DFT (r2SCAN) gives Ca4LaSbTe4 (Cmcm) a density of 4.65 g/cm³, an energy above competing phases of 38 meV/atom and a cohesive energy of 4.20 eV/atom.